crystal & symmetry & theory & phonon free energy F_ph(50 K) [meV atom⁻¹] & phonon free energy F_ph(100 K) [meV atom⁻¹] & phonon free energy F_ph(200 K) [meV atom⁻¹] & phonon free energy F_ph(298 K) [meV atom⁻¹] & phonon free energy F_ph(600 K) [meV atom⁻¹] & phonon free energy F_ph(1000 K) [meV atom⁻¹] \\
\hline
Cd3BeTe4 & P-43m & r2SCAN+rVV10 & 24 & 17 & -11 & -49 & -211 & -484 \\